compound; symmetry; case; functional; remark; result
Co6Pt2Ni; C2/m; -; PET-OMat-S (machine-learned potential); -; formation energy -0.05 eV per atom
Ba4SrB3N6; Im-3m; neutral missing nitrogen atom, 28-site supercell, all Δμ = 0 relative to the elemental phases; SCAN+rVV10; doubtful: it includes the strain energy of another functional's geometry; formation energy 4.19 eV
Fe5Co3Pd2; P4/mmm; (101) surface, 5.4 Å film; r²SCAN; -; net magnetic moment 2.16 μB per atom
Mo2Ru3Co3; P-6m2; chromium replacing molybdenum (site 2 of 2), on 1 of 6 sublattice sites; r²SCAN; -; "lattice constant a 5.290 Å; lattice constant c 4.149 Å; mean distance from the doped site to its 12 nearest neighbours 2.599 Å; change in volume per atom -1.228 %"